Simulation summary

formula, system, functional, mean in-plane Young's modulus of the sheet [N/m]
NbSSe, 2D sheet, PET-OMAD-S (machine-learned potential), 61.99